First-principles data

crystal	space group	method	remark	result
trigonal GeSiV	No. 153	r2SCAN+rVV10	doubtful: it includes the strain energy of another functional's geometry	VGe<sub>2</sub>–VSi<sub>2</sub> mixing energy (P6222 endmembers as reference) 34.98 meV/atom
trigonal KSe<sub>2</sub>Y	No. 164	r2SCAN+D3(BJ)	-	formation energy per atom -2.05 eV per atom
trigonal Ba<sub>3</sub>O<sub>9</sub>SnTi<sub>2</sub>	No. 164	DFT-r2SCAN	-	unit-cell edge length a 5.712 Å; lattice parameter c 6.998 Å; ρ<sub>calc</sub> 6.471 g/cc; avg. NN distance r<sub>NN</sub> 2.163 Å
rhombohedral Ca<sub>2</sub>PdSe	No. 166	DFT-PBEsol	-	formation energy per atom -1.15 eV per atom